* MgCdMo<sub>2</sub>N<sub>4</sub> [P-3m1]: DFT (PBEsol) atomic volume 10.5 Å³ per atom
* Ta3Ti3Ge2Si [P-62m]: OFR2 atomic volume 15.8 Å³ per atom
* PbSiGe<sub>2</sub> [C2/m], uniaxial strain ∥ [010]: +2%: PET-OMat-S (machine-learned potential) atomic volume 27.4 Å³ per atom
* Ca<sub>4</sub>IrRhAg<sub>2</sub>N<sub>2</sub> [I4/mmm]: DFT (PBEsol) atomic volume 18.7 Å³ per atom
* MnFeSe<sub>2</sub> [P-4m2]: r²SCAN+rVV10 atomic volume 18.6 Å³ per atom
* Pd<sub>3</sub>InSnBi [R3]: DFT (PBEsol) atomic volume 20.1 Å³ per atom
* TiRhZn [C2/c]: SG4 atomic volume 14.2 Å³ per atom
* RhIr3 [Cmmm]: DFT-LDA atomic volume 13.7 Å³ per atom
* YWO<sub>4</sub> [Cmmm]: r2SCAN meta-GGA atomic volume 13.0 Å³ per atom
* RbAu<sub>3</sub>Te<sub>2</sub> [P-3m1]: PET-MAD-S 1.6+D3(BJ) (machine-learned potential) atomic volume 32.1 Å³ per atom
* ThTeF<sub>2</sub> [Pmmn]: PET-OMat-S (machine-learned potential) atomic volume 19.8 Å³ per atom
* Ge<sub>4</sub>TeSe<sub>3</sub> [R3m]: PET-OMAD-S (machine-learned potential) atomic volume 23.5 Å³ per atom
* IrPdCuGa [F-43m], (001)-plane biaxial strain: -2%: SOGGA atomic volume 13.1 Å³ per atom
* Ca<sub>2</sub>Zn<sub>3</sub>O<sub>5</sub> [R-3m]: PET-MAD-S 1.6 (machine-learned potential) atomic volume 11.2 Å³ per atom
* Si2CN4 [Aea2], +0.5% biaxial strain in the (001) plane: DFT (PBEsol) atomic volume 13.5 Å³ per atom
* CsSnAlF6 [P1]: r2SCAN meta-GGA (remark: doubtful) atomic volume 17.6 Å³ per atom
* NaIrF<sub>6</sub> [R-3]: r2SCAN meta-GGA (remark: doubtful: two programs disagree under PBEsol) atomic volume 14.4 Å³ per atom
* Ge<sub>6</sub>SiC [P3m1], (0001)-plane biaxial strain: -1.5%: DFT (PBEsol) atomic volume 19.2 Å³ per atom
* Hf<sub>3</sub>TaPd<sub>2</sub>Sb<sub>6</sub> [Fmm2]: HISS atomic volume 21.4 Å³ per atom
* NiCuTe [F-43m], at 5 GPa: r2SCAN meta-GGA atomic volume 15.8 Å³ per atom
* BaSr<sub>2</sub>Si<sub>6</sub> [R-3]: DFT (PBEsol) atomic volume 23.4 Å³ per atom
* Mn3FeNi2 [P4/mmm], +3% biaxial strain in the (110) plane: MEAM (force field) atomic volume 12.2 Å³ per atom
* SrMg<sub>2</sub>CuGa [I4mm]: DFT (PBEsol) atomic volume 22.6 Å³ per atom
* MgZn<sub>2</sub>O<sub>3</sub> [I4/mmm], (001)-plane biaxial strain: +1.5%: DFT (PBEsol) atomic volume 9.8 Å³ per atom